{"compound": "PbMgSe2(11-20) surface", "space_group": "R3m", "system": "10.0 Å film", "method": "HSE06", "calculated band gap [eV]": 2.30}
{"compound": "PdMnO4", "space_group": "C2/m", "system": "two-dimensional crystal, 1 layer", "method": "PBEsol+DMFT", "remark": "not the ground state", "calculated band gap [eV]": 1.66}
{"compound": "Hg3MgS3Se(11-20) surface", "space_group": "R3m", "system": "6.3 Å film", "method": "HISS+SOC", "calculated band gap [eV]": 2.36}
{"compound": "BaAgAlGa2", "space_group": "C2", "method": "BEEF-vdW", "calculated band gap [eV]": 0.00}
{"compound": "Ni9Nb4Ti2", "space_group": "Cm", "method": "HSE06", "calculated band gap [eV]": 0.00}
{"compound": "Al2Zn2Ca", "system": "(100)-cut slab, about 8 Å thick, with Ga for the outermost Al", "method": "HSE06", "calculated band gap [eV]": 0.00}
{"compound": "Sc6GeTe5(010) surface", "space_group": "C2/m", "system": "12.2 Å film", "method": "HSEsol", "calculated band gap [eV]": 0.00}
{"compound": "Ga5CoRh4", "space_group": "P4/mmm", "method": "PBEsol+DMFT", "calculated band gap [eV]": 0.00}